First-principles data

We ran r²SCAN on the (010) surface of Pb8ScIn15O40 (space group Cm) and found that its surface energy is 0.82 J/m^2.
We ran r²SCAN+rVV10 on Hg8Pb (space group I4/mmm, no. 139) and found that its V/N is 24.8 Å^3/atom.
We ran r²SCAN+rVV10 on Zn3Al2Te6 (space group C2, no. 5) and found that its density is 5.19 g/cm³, its energy above the convex hull of competing phases is 10 meV/atom and its cohesive energy per atom is 3.04 eV/atom.
When Ni2HfSi (space group P63/mmc, no. 194) is calculated with r²SCAN, with faces that a learned potential relaxed and DFT didn't, the E_form of a 5 nm particle from MLFF-relaxed slabs not re-relaxed in DFT is -0.493 eV/atom.